Calculated properties

LaFeSi2 (P2_1/m)
functional: DFT-r2SCAN
shear modulus: 60.7 GPa
Young's modulus: 150 GPa
Poisson ratio: 0.23
density: 5.64 g/cm³
hydrostatic bulk modulus: 93.8 GPa
universal anisotropy index: 0.32

MnSbSe3 (Pnma)
functional: r2SCAN+rVV10
shear modulus: 17.4 GPa
Young's modulus: 45.5 GPa
Poisson ratio: 0.31
density: 5.76 g/cm³
hydrostatic bulk modulus: 38.8 GPa
universal anisotropy index: 0.56

Sc2ZnAl2 (C2/m)
functional: DFT-r2SCAN
shear modulus: 43.1 GPa
Young's modulus: 110 GPa
Poisson ratio: 0.27
density: 3.64 g/cm³
hydrostatic bulk modulus: 77.8 GPa
universal anisotropy index: 2.3

La7Ru3 (Pnma)
functional: DFT-r2SCAN
shear modulus: 14.9 GPa
Young's modulus: 39.9 GPa
Poisson ratio: 0.33
density: 7.11 g/cm³
hydrostatic bulk modulus: 39.8 GPa
universal anisotropy index: 0.35